spinel Sn3N4 was studied in HSE06@PBE, where its calculated bandgap energy equals 1.21 eV. In experiments on Sn3N4 (Fd-3m), the band gap is 1.55 eV (γ, spinel).
NiFeP2Br2 (#6) was studied in vdW-DF-C09, where its calculated bandgap energy equals 0.00 eV.